Simulation summary

| crystal | symmetry | system | method | remark | result | observed |
|---|---|---|---|---|---|---|
| KSrCO3F | P-6m2 | on the lattice of KCaCO3F | r2SCAN | - | mean electron effective mass 0.61 electron masses | - |
| HfZrN2F2 | P-4m2 | +3% uniaxial strain along [110], other dimensions held | PBEsol | without LO-TO splitting | highest zone-center phonon frequency 638 cm⁻¹ | - |
| MoNb2N3 | C2/m | - | SCAN | - | density of states within about 0.4 eV of the Fermi level 0.371 states/eV per atom | - |
| dyscrasite (Ag3Sb) | Pmm2 | +1.6% uniaxial strain along [100] | LDA | - | density of states within about 0.2 eV of the Fermi level 0.267 states/eV per atom; mean Fermi velocity 9.439 10⁵ m/s; energy relative to the unstrained cell 1.085 meV/atom; uniaxial stress, positive in tension 0.949 GPa | - |
| Rb3Co2ZnF9 | Cm | - | PBE+U | - | formation energy -2.7 eV per atom | - |
| Nb2CoInS2 | Pm | -1.5% biaxial strain in the (001) plane | PBE | - | density of states within about 0.2 eV of the Fermi level 0.543 states/eV per atom; energy relative to the unstrained cell 5.067 meV/atom; mean in-plane stress, positive in tension -3.071 GPa | - |
| Cu3Pt | Pm-3m | - | PBE | - | density 12.36 g/cm³; mean distance to the nearest neighbour 2.636 Å; lattice constant a 3.728 Å; mean distance from the Cu site to its 12 nearest neighbours 2.636 Å | a = 3.682 Å (ordered Cu3Au type) |
| Cd2HgZnS4 | P3m1 | +1.6% biaxial strain in the (0001) plane, other dimensions held | r2SCAN | - | mean distance to the nearest neighbour 2.493 Å; shortest distance from Cd to its first shell of neighbours 2.548 Å; longest distance from Cd to its first shell of neighbours 2.559 Å | - |
| WPtSe2Te2 | P3m1 | - | PBE+D3(BJ) | - | formation energy -0.1 eV per atom | - |
| Zn4HfGeSi2N8 | P1 | - | vdW-DF-cx | - | formation energy -1.0 eV per atom | - |
| LiGaSTe | Pm | - | PBE | doubtful: the cell's symmetry or starting geometry may have kept it from a lower structure | density 3.807 g/cm³; mean distance to the nearest neighbour 2.453 Å; lattice constant a 5.857 Å; lattice constant b 3.829 Å; lattice constant c 9.213 Å; β of the conventional cell 93.91 ° | - |
| WMoCo6 | P-6m2 | - | PET-OMat-S (machine-learned potential) | - | shear modulus (Hill average) 131.6 GPa; Young's modulus (Hill average) 334.1 GPa; elastic constant C11 432.3 GPa; elastic constant C12 166.0 GPa; elastic constant C13 129.5 GPa; elastic constant C33 460.6 GPa | - |
| cubic SrTiO3 | Pm-3m | -2% uniaxial strain along [001] | PBEsol | - | lowest optical phonon at the zone centre (negative if imaginary) -121.6 cm⁻¹; mean electronic relative permittivity 6.358 | unstrained SrTiO3 (Pm-3m): electronic permittivity 6.2 (from n squared) |
| Mg2Hg2SeTe3 | Pmm2 | - | PBE | - | density 5.604 g/cm³; mean distance to the nearest neighbour 2.749 Å; lattice constant a 4.596 Å; lattice constant b 9.202 Å; lattice constant c 6.387 Å; mean distance from the Mg site to its 4 nearest neighbours 2.766 Å | - |
| elpasolite Cs2KGaF6 | - | - | PBE | - | Poisson's ratio (Hill average) 0.286; longitudinal speed of sound in a polycrystal 3.642 km/s; transverse speed of sound in a polycrystal 1.993 km/s; elastic Debye temperature 246.8 K | - |
| Ge2ZrNbO6 | Pmm2 | - | LDA | doubtful: it includes the strain energy of another functional's geometry | formation energy -2.4 eV per atom | - |